Relaxed structures from a DFT study of Mo substituting for Si at the Σ5 (310)[001] symmetric tilt grain boundary in fluorite NiSi2

They can include metastable forms and reference structures, such as a clean host or a free molecule. Learned potentials proposed many of the starting structures, and made any amorphous part.

A periodic cell (MoNi56Si111), relaxed in r2SCAN with the first 26 atoms held:
168
Lattice="5.3861 8.5162 0 -5.3861 8.5162 0 0 0 24.5604" pbc="T T T"
Ni -2.555 5.174 0.981
Ni 2.831 5.174 0.981
Si -3.897 9 1.099
Si 1.489 9.001 1.099
Si -1.43 9.138 1.162
Si 3.956 9.138 1.162
Ni 0.074 2.162 1.95
Ni 0.074 10.678 1.95
Ni -0.148 6.167 22.592
Ni -0.148 14.683 22.592
Si -3.992 10.443 22.722
Si 1.394 10.443 22.722
Si -1.388 10.543 22.737
Si 3.998 10.544 22.737
Si -1.474 4.523 23.595
Si -1.474 13.039 23.595
Si 1.407 4.787 23.678
Ni -2.56 8.873 23.684
Ni 2.826 8.874 23.684
Si 1.407 13.303 23.678
Ni -4.142 7.049 24.383
Si -1.248 7.027 24.362
Ni 1.244 7.049 24.383
Si 4.138 7.027 24.362
Si 0.133 2.947 24.469
Si 0.133 11.463 24.469
Si -3.957 6.645 2.03
Si 1.43 6.648 2.028
Si -1.31 6.67 2.139
Si 4.081 6.666 2.142
Si -1.299 3.993 2.632
Si 1.462 4.003 2.635
Si -1.296 12.511 2.628
Si 1.461 12.518 2.638
Ni -2.622 8.317 3.024
Ni 2.773 8.319 3.02
Ni 0.073 5.727 3.647
Si -3.985 10.02 3.695
Si -1.257 10.028 3.709
Si 1.404 10.019 3.691
Si 4.13 10.029 3.715
Ni 0.076 14.24 3.656
Ni -2.619 11.732 4.497
Ni 2.76 11.73 4.505
Si -3.999 7.428 4.588
Si -1.26 7.436 4.626
Si 1.392 7.425 4.578
Si 4.133 7.444 4.627
Si -1.291 4.889 5.315
Si 1.422 4.882 5.309
Si -1.283 13.4 5.327
Si 1.416 13.394 5.331
Ni 0.078 0.635 5.446
Ni 0.081 9.14 5.423
Si -1.299 2.33 6.213
Si 1.444 2.335 6.203
Si -1.289 10.837 6.197
Si 1.434 10.839 6.209
Ni -2.649 6.566 6.271
Ni 2.746 6.568 6.256
Ni 0.067 4.043 6.991
Ni 0.064 12.532 7.014
Si -3.986 8.272 7.121
Si -1.285 8.281 7.096
Si 1.405 8.277 7.104
Si 4.095 8.278 7.117
Si -1.276 5.706 7.908
Si 1.372 5.727 7.9
Ni -2.598 9.963 7.92
Ni 2.763 9.956 7.933
Si -1.293 14.203 7.905
Si 1.383 14.211 7.925
Si -1.267 3.158 8.689
Si 1.412 3.151 8.672
Si -1.279 11.692 8.731
Si 1.417 11.677 8.727
Ni 0.024 7.437 8.777
Ni 0.009 15.904 8.785
Ni 2.715 4.832 9.548
Ni -2.602 4.814 9.557
Si -3.99 9.083 9.588
Si 1.389 9.149 9.631
Si 4.036 9.123 9.814
Si -1.333 9.16 9.786
Ni 0.114 2.329 10.285
Si -3.96 6.506 10.437
Si -1.379 6.593 10.434
Si 3.905 6.608 10.423
Ni 0.111 10.94 10.394
Si 1.334 6.514 10.458
Si 1.341 4.008 11.274
Si -1.605 12.306 11.314
Si 1.632 12.52 11.342
Si -1.344 3.704 11.421
Ni -2.784 8.174 11.363
Ni 2.502 8.187 11.416
Ni 4.203 9.94 12.124
Si -4.126 9.982 12.063
Ni -1.359 9.985 12.092
Si -0.121 14.29 12.13
Si -0.156 5.61 12.229
Si 0.898 9.735 12.155
Ni -2.946 11.782 13.127
Mo 0.037 12.025 13.12
Si -3.884 7.886 13.419
Si 3.927 7.988 13.379
Si -1.443 8.054 13.39
Ni 2.787 12.013 13.374
Si 1.491 7.852 13.522
Ni 0.04 14.915 14.202
Ni -0.041 6.376 14.269
Si 4.016 10.367 14.32
Si -4.095 10.37 14.426
Si 1.526 10.374 14.418
Si -1.545 10.471 14.368
Si 1.412 4.512 14.923
Si -1.339 4.546 15.005
Si 1.363 13.09 15.001
Ni -2.746 8.742 15.301
Ni 2.701 8.682 15.324
Si 4.025 6.893 15.938
Ni 0.031 11.216 15.905
Ni -0.055 2.77 15.977
Si -4.111 7.027 16
Si -1.385 7.039 15.989
Si 1.293 7.017 16.027
Ni -2.742 5.332 16.812
Ni 2.587 5.332 16.849
Si -4.107 9.597 16.92
Si -1.357 9.625 16.863
Si 1.292 9.562 16.889
Si 4.02 9.587 16.885
Si -1.389 12.168 17.51
Si -1.416 3.634 17.608
Si 1.313 3.633 17.612
Si 1.29 12.148 17.585
Ni -0.084 7.892 17.736
Ni -0.064 16.4 17.721
Si -1.429 6.2 18.519
Si 1.283 6.197 18.518
Ni -2.724 10.467 18.549
Ni 2.641 10.465 18.549
Si -1.437 14.704 18.487
Si 1.293 14.705 18.499
Ni -0.077 4.481 19.291
Ni -0.058 13 19.274
Si -4.097 8.765 19.391
Si -1.41 8.765 19.406
Si 1.28 8.762 19.393
Si 3.983 8.755 19.392
Si -1.395 2.814 20.203
Si 1.286 2.825 20.185
Ni -2.792 7.078 20.22
Ni 2.597 7.087 20.224
Si -1.383 11.344 20.179
Si 1.278 11.343 20.194
Si -1.438 5.353 20.976
Si 1.258 5.354 20.998
Si -1.427 13.873 20.959
Si 1.254 13.865 20.996
Ni -0.029 1.122 21.055
Ni -0.031 9.639 21.059
Ni -2.763 12.217 21.832
Ni 2.614 12.214 21.844
Si -1.41 7.946 21.882
Si 3.977 7.946 21.884
Si -4.073 7.905 22.085
Si 1.315 7.907 22.09

A periodic cell (MoNi56Si111), relaxed in r2SCAN with the first 26 atoms held:
168
Lattice="5.3861 8.5162 0 -5.3861 8.5162 0 0 0 24.5604" pbc="T T T"
Ni -2.555 5.174 0.981
Ni 2.831 5.174 0.981
Si -3.897 9 1.099
Si 1.489 9.001 1.099
Si -1.43 9.138 1.162
Si 3.956 9.138 1.162
Ni 0.074 2.162 1.95
Ni 0.074 10.678 1.95
Ni -0.148 6.167 22.592
Ni -0.148 14.683 22.592
Si -3.992 10.443 22.722
Si 1.394 10.443 22.722
Si -1.388 10.543 22.737
Si 3.998 10.544 22.737
Si -1.474 4.523 23.595
Si -1.474 13.039 23.595
Si 1.407 4.787 23.678
Ni -2.56 8.873 23.684
Ni 2.826 8.874 23.684
Si 1.407 13.303 23.678
Ni -4.142 7.049 24.383
Si -1.248 7.027 24.362
Ni 1.244 7.049 24.383
Si 4.138 7.027 24.362
Si 0.133 2.947 24.469
Si 0.133 11.463 24.469
Si -3.949 6.646 2.033
Si 1.43 6.637 2.027
Si -1.297 6.658 2.14
Si 4.096 6.653 2.137
Si -1.296 3.98 2.628
Si 1.471 3.989 2.628
Si -1.293 12.504 2.623
Si 1.472 12.507 2.636
Ni -2.61 8.303 3.024
Ni 2.78 8.296 3.015
Ni 0.081 5.693 3.645
Ni 0.093 14.223 3.645
Si -3.978 9.999 3.695
Si -1.244 10.003 3.713
Si 1.415 9.995 3.679
Si 4.142 9.997 3.716
Ni -2.609 11.712 4.474
Ni 2.771 11.699 4.492
Si -3.977 7.412 4.61
Si -1.243 7.412 4.621
Si 1.408 7.385 4.574
Si 4.146 7.412 4.619
Si -1.272 4.847 5.319
Si 1.426 4.836 5.314
Si -1.264 13.367 5.305
Si 1.439 13.374 5.307
Ni 0.091 0.592 5.43
Ni 0.107 9.105 5.417
Si -1.278 2.283 6.201
Ni -2.621 6.53 6.243
Ni 2.766 6.519 6.237
Si -3.916 10.794 6.207
Si -1.265 10.817 6.178
Si 1.449 10.809 6.196
Ni 0.08 3.97 6.991
Ni 0.091 12.518 6.977
Si -1.279 8.238 7.109
Si 1.436 8.23 7.092
Si 4.13 8.23 7.12
Si -3.964 8.262 7.21
Si 1.402 5.626 7.881
Si -1.249 5.66 7.871
Ni -2.54 9.948 7.859
Ni 2.788 9.927 7.905
Si -1.298 14.136 7.903
Si 1.41 14.196 7.9
Si 1.407 2.989 8.725
Si -1.198 3.076 8.735
Ni 0.074 7.35 8.725
Si -1.254 11.633 8.702
Si 1.45 11.656 8.671
Ni -0.022 15.806 8.776
Ni 2.701 4.729 9.538
Ni -2.552 4.775 9.523
Si 1.377 9.066 9.581
Si 4.039 9.137 9.741
Si -1.36 9.123 9.765
Si -3.808 6.513 10.329
Ni 0.171 10.873 10.316
Ni 0.122 2.254 10.418
Si 1.336 6.442 10.435
Si 3.856 6.437 10.368
Si -1.29 6.534 10.402
Si 1.438 3.921 11.309
Si -1.433 12.287 11.342
Si 1.54 12.51 11.273
Si -1.39 3.744 11.382
Ni 2.511 8.103 11.37
Ni -2.581 8.037 11.455
Mo -0.019 16.443 11.547
Si -3.739 10.004 11.919
Si 1.364 10.06 12.037
Ni -1.322 10.067 12.059
Ni 3.825 10.087 12.076
Si -0.079 5.535 12.223
Si -0.014 13.989 12.18
Ni -2.802 11.892 13.275
Ni 2.575 11.905 13.306
Si 1.364 7.939 13.438
Si -1.403 8.072 13.42
Si 3.783 8.083 13.429
Si -3.83 7.89 13.48
Ni -0.064 14.884 14.199
Ni -0.047 6.34 14.262
Si -4.116 10.37 14.331
Si -1.409 10.409 14.307
Si 3.974 10.425 14.314
Si 1.263 10.383 14.394
Si -1.455 4.537 14.937
Si 1.322 4.525 14.924
Si -1.46 13.07 14.898
Si 1.299 13.074 14.906
Ni -2.767 8.764 15.311
Ni 2.61 8.756 15.305
Ni -0.061 2.821 15.935
Ni -0.078 11.356 15.932
Si -4.129 7.039 15.97
Si -1.407 7.04 15.972
Si 1.268 7.028 16.002
Si 3.982 7.035 15.952
Ni -2.774 5.335 16.779
Ni 2.631 5.327 16.786
Si -4.133 9.631 16.897
Si 1.247 9.637 16.906
Si 3.995 9.643 16.863
Si -1.4 9.657 16.874
Si -1.426 3.664 17.594
Si 1.29 3.657 17.606
Si -1.423 12.178 17.613
Si 1.282 12.176 17.608
Ni -0.091 7.927 17.703
Ni -0.089 16.423 17.695
Si -1.452 6.223 18.487
Si 1.283 6.221 18.481
Ni 2.638 10.492 18.543
Si -1.442 14.728 18.493
Si 1.28 14.733 18.488
Ni -2.756 10.493 18.554
Ni -0.077 4.52 19.267
Ni -0.071 13.026 19.284
Si -4.117 8.778 19.377
Si -1.42 8.782 19.395
Si 1.274 8.782 19.386
Si 3.971 8.779 19.386
Si -1.393 2.84 20.195
Si 1.265 2.849 20.193
Ni -2.801 7.095 20.205
Ni 2.589 7.093 20.201
Si -1.394 11.354 20.201
Si 1.274 11.36 20.194
Ni -0.038 1.133 21.049
Si -1.442 5.372 20.966
Si 1.253 5.365 20.993
Si -1.44 13.886 20.968
Si 1.254 13.88 20.997
Ni -0.036 9.651 21.052
Ni -2.774 12.224 21.839
Ni 2.617 12.223 21.839
Si -1.414 7.949 21.877
Si 3.973 7.951 21.876
Si -4.077 7.912 22.084
Si 1.31 7.91 22.083

A periodic cell (MoNi56Si111), relaxed in r2SCAN with the first 26 atoms held:
168
Lattice="5.3861 8.5162 0 -5.3861 8.5162 0 0 0 24.5604" pbc="T T T"
Ni -2.555 5.174 0.981
Ni 2.831 5.174 0.981
Si -3.897 9 1.099
Si 1.489 9.001 1.099
Si -1.43 9.138 1.162
Si 3.956 9.138 1.162
Ni 0.074 2.162 1.95
Ni 0.074 10.678 1.95
Ni -0.148 6.167 22.592
Ni -0.148 14.683 22.592
Si -3.992 10.443 22.722
Si 1.394 10.443 22.722
Si -1.388 10.543 22.737
Si 3.998 10.544 22.737
Si -1.474 4.523 23.595
Si -1.474 13.039 23.595
Si 1.407 4.787 23.678
Ni -2.56 8.873 23.684
Ni 2.826 8.874 23.684
Si 1.407 13.303 23.678
Ni -4.142 7.049 24.383
Si -1.248 7.027 24.362
Ni 1.244 7.049 24.383
Si 4.138 7.027 24.362
Si 0.133 2.947 24.469
Si 0.133 11.463 24.469
Si -3.95 6.649 2.03
Si 1.432 6.646 2.032
Si -1.301 6.663 2.142
Si 4.081 6.667 2.14
Si -1.293 3.993 2.631
Si 1.465 4.001 2.639
Si -1.295 12.509 2.632
Si 1.467 12.516 2.638
Ni -2.604 8.318 3.022
Ni 2.771 8.317 3.024
Ni 0.082 14.241 3.648
Ni 0.08 5.722 3.66
Si -3.974 10.02 3.69
Si -1.248 10.028 3.719
Si 1.407 10.021 3.694
Si 4.136 10.026 3.715
Ni -2.618 11.73 4.504
Ni 2.773 11.729 4.504
Si -3.983 7.421 4.581
Si -1.245 7.443 4.632
Si 1.394 7.426 4.588
Si 4.14 7.438 4.623
Si -1.275 4.88 5.335
Si 1.425 4.875 5.331
Si -1.278 13.401 5.316
Si 1.429 13.397 5.315
Ni 0.096 0.623 5.426
Ni 0.092 9.152 5.45
Si -1.275 2.32 6.203
Si 1.449 2.322 6.214
Si -1.292 10.844 6.215
Si 1.462 10.846 6.219
Ni -2.633 6.567 6.265
Ni 2.752 6.565 6.26
Ni 0.077 4.012 7.019
Ni 0.074 12.553 6.998
Si -3.971 8.277 7.114
Si -1.28 8.279 7.12
Si 1.425 8.275 7.118
Si 4.118 8.273 7.096
Si -1.277 5.683 7.908
Si 1.403 5.689 7.911
Ni -2.611 9.958 7.946
Ni 2.823 9.955 7.938
Si -1.263 14.223 7.9
Si 1.39 14.232 7.913
Si 1.431 3.162 8.738
Si -1.243 11.665 8.709
Si 1.438 11.665 8.673
Si -1.23 3.157 8.756
Ni 0.036 7.385 8.769
Ni 0.028 15.941 8.78
Ni -2.642 4.818 9.557
Ni 2.802 4.822 9.552
Si -4 9.13 9.639
Si 1.427 9.071 9.596
Si -1.312 9.122 9.799
Si 4.083 9.169 9.832
Ni 0.17 10.84 10.305
Si 1.438 6.52 10.413
Si -1.444 6.598 10.417
Si 4.025 6.594 10.444
Ni 0.186 2.41 10.46
Si -4.029 6.511 10.457
Si -1.579 3.76 11.309
Si -1.309 12.267 11.346
Si 1.39 12.516 11.319
Si 1.618 4.101 11.357
Ni 2.604 8.144 11.405
Ni -2.841 8.155 11.386
Si -0.071 5.799 12.134
Ni -1.309 9.994 12.057
Si 1.333 10.006 12.066
Si -3.884 10.089 12.121
Ni 3.924 10.061 12.052
Si -0.104 14.134 12.225
Mo -0.018 3.561 13.154
Ni -2.585 11.886 13.202
Ni 2.5 11.9 13.29
Si -1.516 8.043 13.369
Si 3.913 8.034 13.392
Si 1.438 7.851 13.454
Si -3.969 8 13.465
Ni -0.147 6.43 14.208
Si 3.865 10.32 14.317
Si -1.348 10.376 14.303
Ni -0.035 14.918 14.254
Si 1.303 10.36 14.424
Si -3.884 10.574 14.527
Si 1.262 13.059 14.934
Si -1.446 4.577 14.974
Si -1.507 13.051 14.963
Ni 2.586 8.688 15.303
Ni -2.758 8.778 15.316
Ni -0.142 2.721 15.918
Si 1.252 6.899 15.958
Si 3.974 7.011 15.977
Si -4.112 7.059 16.001
Si -1.402 7.051 15.973
Ni -0.036 11.303 15.963
Ni -2.763 5.33 16.777
Ni 2.683 5.343 16.867
Si -4.151 9.615 16.907
Si -1.382 9.632 16.884
Si 1.263 9.571 16.908
Si 3.975 9.581 16.86
Si 1.279 3.66 17.529
Si -1.414 3.639 17.582
Si -1.422 12.153 17.6
Si 1.305 12.157 17.607
Ni -0.086 7.894 17.718
Ni -0.076 16.41 17.73
Si -1.438 6.195 18.483
Si 1.292 6.195 18.486
Ni 2.644 10.466 18.549
Si -1.426 14.723 18.529
Si 1.282 14.712 18.494
Ni -2.757 10.472 18.552
Ni -0.08 4.492 19.274
Ni -0.053 12.998 19.288
Si -4.105 8.768 19.395
Si -1.417 8.766 19.393
Si 1.271 8.762 19.389
Si 3.974 8.762 19.399
Si -1.39 2.822 20.197
Si 1.27 2.841 20.174
Ni -2.793 7.074 20.205
Ni 2.588 7.092 20.228
Si -1.394 11.338 20.193
Si 1.282 11.337 20.198
Si -1.434 5.355 20.966
Si 1.249 5.356 20.988
Si -1.435 13.875 20.968
Si 1.261 13.865 21.003
Ni -0.032 1.125 21.056
Ni -0.038 9.639 21.056
Ni -2.773 12.219 21.834
Ni 2.621 12.213 21.844
Si -1.413 7.943 21.876
Si 3.974 7.949 21.886
Si -4.074 7.907 22.081
Si 1.31 7.907 22.089

A periodic cell (MoNi56Si111), relaxed in r2SCAN with the first 26 atoms held:
168
Lattice="5.3861 8.5162 0 -5.3861 8.5162 0 0 0 24.5604" pbc="T T T"
Ni -2.555 5.174 0.981
Ni 2.831 5.174 0.981
Si -3.897 9 1.099
Si 1.489 9.001 1.099
Si -1.43 9.138 1.162
Si 3.956 9.138 1.162
Ni 0.074 2.162 1.95
Ni 0.074 10.678 1.95
Ni -0.148 6.167 22.592
Ni -0.148 14.683 22.592
Si -3.992 10.443 22.722
Si 1.394 10.443 22.722
Si -1.388 10.543 22.737
Si 3.998 10.544 22.737
Si -1.474 4.523 23.595
Si -1.474 13.039 23.595
Si 1.407 4.787 23.678
Ni -2.56 8.873 23.684
Ni 2.826 8.874 23.684
Si 1.407 13.303 23.678
Ni -4.142 7.049 24.383
Si -1.248 7.027 24.362
Ni 1.244 7.049 24.383
Si 4.138 7.027 24.362
Si 0.133 2.947 24.469
Si 0.133 11.463 24.469
Si -3.955 6.646 2.034
Si 1.435 6.649 2.032
Si -1.306 6.668 2.142
Si 4.085 6.664 2.145
Si -1.294 3.995 2.637
Si 1.466 4.003 2.64
Si -1.293 12.513 2.637
Si 1.465 12.52 2.646
Ni -2.616 8.319 3.024
Ni 2.779 8.321 3.022
Ni 0.08 5.726 3.65
Si -3.978 10.027 3.695
Si -1.254 10.032 3.717
Si 1.412 10.027 3.696
Si 4.136 10.034 3.719
Ni 0.08 14.241 3.665
Ni -2.619 11.736 4.508
Ni 2.771 11.735 4.513
Si -3.992 7.432 4.593
Si -1.246 7.442 4.626
Si 1.398 7.428 4.583
Si 4.141 7.451 4.633
Si -1.273 4.891 5.329
Si 1.425 4.888 5.326
Si -1.278 13.404 5.346
Si 1.426 13.399 5.346
Ni 0.092 0.65 5.447
Ni 0.091 9.152 5.426
Si -1.288 2.341 6.231
Si 1.46 2.341 6.232
Si -1.278 10.849 6.213
Si 1.445 10.851 6.224
Ni -2.627 6.573 6.265
Ni 2.748 6.577 6.262
Ni 0.079 4.053 7.027
Ni 0.071 12.54 7.027
Si -3.953 8.287 7.114
Si -1.268 8.285 7.1
Si 1.412 8.288 7.111
Si 4.098 8.29 7.112
Si -1.276 5.718 7.927
Si 1.407 5.731 7.931
Ni -2.565 9.969 7.947
Ni 2.77 9.967 7.947
Si -1.276 14.228 7.923
Si 1.404 14.227 7.932
Si -1.255 3.157 8.733
Si 1.446 3.165 8.705
Ni 0.039 15.929 8.736
Ni 0.034 7.444 8.778
Si -1.221 11.675 8.783
Si 1.42 11.686 8.75
Ni -2.613 4.822 9.56
Ni 2.78 4.839 9.57
Si -3.974 9.072 9.591
Si 1.41 9.118 9.65
Si 4.085 9.111 9.78
Si -1.31 9.169 9.836
Ni 0.156 2.338 10.326
Si 1.377 6.511 10.444
Si -1.387 6.596 10.422
Ni 0.194 10.936 10.492
Si 1.263 15.003 10.528
Si -1.242 15.015 10.552
Si 1.43 4 11.309
Si -1.479 12.446 11.35
Si -1.41 3.754 11.369
Ni -2.83 8.101 11.391
Ni 2.65 8.079 11.376
Si 1.49 12.76 11.415
Si -3.978 10.037 12.027
Ni 4.01 10.028 12.046
Ni -1.526 10.063 12.003
Si 1.613 10.085 12.038
Si -0.116 5.588 12.186
Mo 0.003 12.006 13.237
Si 3.971 7.95 13.325
Ni -2.866 11.889 13.273
Ni 2.738 11.903 13.317
Si -3.99 7.825 13.393
Si 1.462 7.938 13.415
Si -1.487 8.025 13.357
Ni -0.043 6.376 14.226
Si -1.509 10.29 14.294
Si 4.022 10.308 14.294
Ni -0.051 14.839 14.267
Si -4.114 10.332 14.38
Si 1.415 10.315 14.427
Si 1.288 4.523 14.908
Si -1.524 13.113 14.884
Si 1.431 13.128 14.913
Si -1.382 4.523 14.95
Ni -2.818 8.682 15.279
Ni 2.679 8.678 15.304
Ni -0.052 2.787 15.943
Ni -0.071 11.23 15.92
Si -4.149 6.997 16.004
Si -1.405 7.016 15.952
Si 1.277 7.011 15.983
Si 4.019 6.987 15.976
Ni -2.757 5.303 16.785
Ni 2.631 5.29 16.769
Si -1.408 9.581 16.839
Si -4.127 9.586 16.905
Si 1.267 9.568 16.883
Si 4.007 9.607 16.87
Si -1.422 3.626 17.595
Si 1.302 3.621 17.603
Si -1.403 12.133 17.571
Si 1.274 12.137 17.576
Ni -0.085 7.874 17.701
Ni -0.082 16.408 17.738
Si -1.439 6.189 18.497
Si 1.287 6.184 18.482
Ni -2.735 10.456 18.539
Ni 2.629 10.463 18.535
Si -1.447 14.703 18.485
Si 1.292 14.705 18.489
Ni -0.068 4.478 19.267
Ni -0.071 13.003 19.266
Si -4.108 8.763 19.398
Si -1.405 8.755 19.391
Si 1.268 8.757 19.382
Si 3.97 8.763 19.4
Si -1.398 2.815 20.192
Si 1.282 2.821 20.186
Ni -2.79 7.074 20.205
Ni 2.586 7.072 20.198
Si -1.39 11.335 20.191
Si 1.273 11.344 20.187
Si 1.25 5.349 20.994
Si -1.431 5.353 20.966
Si -1.432 13.872 20.962
Si 1.25 13.866 20.992
Ni -0.035 1.125 21.058
Ni -0.033 9.637 21.053
Ni -2.768 12.215 21.832
Ni 2.615 12.216 21.833
Si -1.413 7.944 21.879
Si 3.969 7.941 21.875
Si -4.073 7.904 22.082
Si 1.312 7.905 22.084

A periodic cell (MoNi56Si111), relaxed in r2SCAN with the first 26 atoms held:
168
Lattice="5.3861 8.5162 0 -5.3861 8.5162 0 0 0 24.5604" pbc="T T T"
Ni -2.555 5.174 0.981
Ni 2.831 5.174 0.981
Si -3.897 9 1.099
Si 1.489 9.001 1.099
Si -1.43 9.138 1.162
Si 3.956 9.138 1.162
Ni 0.074 2.162 1.95
Ni 0.074 10.678 1.95
Ni -0.148 6.167 22.592
Ni -0.148 14.683 22.592
Si -3.992 10.443 22.722
Si 1.394 10.443 22.722
Si -1.388 10.543 22.737
Si 3.998 10.544 22.737
Si -1.474 4.523 23.595
Si -1.474 13.039 23.595
Si 1.407 4.787 23.678
Ni -2.56 8.873 23.684
Ni 2.826 8.874 23.684
Si 1.407 13.303 23.678
Ni -4.142 7.049 24.383
Si -1.248 7.027 24.362
Ni 1.244 7.049 24.383
Si 4.138 7.027 24.362
Si 0.133 2.947 24.469
Si 0.133 11.463 24.469
Si -3.95 6.644 2.024
Si 1.434 6.642 2.029
Si -1.296 6.66 2.139
Si 4.087 6.659 2.133
Si -1.289 3.984 2.627
Si 1.471 3.989 2.636
Si -1.299 12.501 2.63
Si 1.47 12.509 2.63
Ni -2.613 8.319 3.007
Ni 2.782 8.309 3.009
Ni 0.089 5.704 3.649
Ni 0.084 14.226 3.63
Si -3.974 10.023 3.721
Si -1.25 10.016 3.714
Si 1.419 10.009 3.681
Si 4.14 10.019 3.709
Ni -2.61 11.717 4.491
Ni 2.782 11.719 4.482
Si -4.008 7.436 4.552
Si -1.24 7.43 4.599
Si 1.419 7.393 4.569
Si 4.154 7.433 4.607
Si 1.429 4.847 5.346
Si -1.288 4.885 5.313
Si -1.262 13.371 5.305
Si 1.44 13.385 5.289
Ni 0.086 0.629 5.418
Ni 0.109 9.11 5.403
Si -1.269 2.322 6.211
Ni 2.791 6.541 6.227
Ni -2.663 6.593 6.199
Si -1.28 10.823 6.203
Si 1.463 10.806 6.18
Si 1.453 2.354 6.303
Ni 0.116 12.507 6.949
Ni 0.02 4.066 6.987
Si 1.421 8.206 7.096
Si -3.958 8.305 7.103
Si -1.247 8.251 7.08
Si 4.133 8.25 7.089
Si -1.32 5.751 7.825
Si 1.494 5.628 7.876
Ni -2.522 9.91 7.904
Ni 2.773 9.896 7.885
Si -1.231 14.165 7.871
Si 1.404 14.201 7.855
Si -1.258 3.058 8.676
Si -1.252 11.666 8.69
Si 1.465 11.658 8.657
Ni 0.059 15.881 8.74
Ni 0.055 7.421 8.761
Ni -2.648 4.837 9.489
Si -3.938 9.12 9.546
Ni 2.9 4.863 9.557
Si 1.435 9.076 9.608
Mo 0.06 4.895 9.847
Si 4.069 9.088 9.753
Si -1.309 9.166 9.791
Ni 0.082 2.213 10.302
Ni 0.207 10.872 10.313
Si -3.982 6.509 10.408
Si -1.475 6.674 10.412
Si 4.066 6.607 10.456
Si 1.575 6.579 10.556
Si 1.77 3.537 11.015
Si 1.567 12.54 11.307
Ni -2.818 8.147 11.443
Si -1.272 12.263 11.382
Ni 2.631 8.223 11.455
Si -1.241 3.684 11.646
Si -4.268 9.889 12.087
Ni -1.208 10.001 12.092
Si 1.312 10.057 12.082
Ni 4.139 9.979 12.192
Si -0.051 14.111 12.209
Si 0.593 5.054 12.51
Ni -2.935 11.983 13.242
Si -1.446 8.026 13.347
Ni 2.554 11.893 13.299
Si 1.416 7.913 13.427
Si 3.908 8.035 13.436
Si -3.936 7.87 13.478
Ni -0.043 6.361 14.242
Si -1.477 10.442 14.269
Ni -0.068 14.869 14.263
Si -4.072 10.37 14.406
Si 1.283 10.384 14.424
Si 3.93 10.396 14.366
Si -1.471 4.548 14.913
Si 1.287 13.046 14.95
Si -1.481 13.056 14.93
Si 1.276 4.531 15.007
Ni -2.752 8.724 15.29
Ni 2.591 8.731 15.325
Ni -0.069 2.807 15.937
Ni -0.116 11.319 15.922
Si -4.125 7.027 16.014
Si -1.4 7.023 15.97
Si 1.243 7.026 16.017
Si 3.968 7.031 15.988
Ni -2.769 5.321 16.796
Ni 2.613 5.319 16.803
Si -4.129 9.603 16.899
Si -1.404 9.615 16.869
Si 1.221 9.611 16.915
Si 3.98 9.631 16.877
Si 1.276 3.638 17.632
Si -1.43 3.651 17.609
Si -1.435 12.161 17.61
Si 1.263 12.164 17.596
Ni -0.102 7.898 17.734
Ni -0.094 16.428 17.715
Si -1.457 6.202 18.505
Si 1.273 6.207 18.5
Ni 2.617 10.486 18.545
Si -1.45 14.726 18.502
Si 1.277 14.725 18.496
Ni -2.759 10.473 18.551
Ni -0.081 4.501 19.287
Ni -0.08 13.019 19.277
Si -4.12 8.771 19.395
Si -1.426 8.77 19.404
Si 1.266 8.772 19.396
Si 3.959 8.777 19.397
Si -1.406 2.831 20.199
Si 1.267 2.836 20.201
Ni -2.808 7.085 20.215
Ni 2.585 7.087 20.211
Si -1.399 11.345 20.198
Si 1.266 11.358 20.198
Si -1.445 5.366 20.974
Si 1.251 5.357 21
Si -1.442 13.882 20.97
Si 1.248 13.871 20.998
Ni -0.044 1.131 21.055
Ni -0.04 9.648 21.057
Ni -2.771 12.22 21.839
Ni 2.612 12.22 21.843
Si -1.415 7.946 21.879
Si 3.971 7.947 21.881
Si -4.08 7.91 22.087
Si 1.308 7.91 22.086
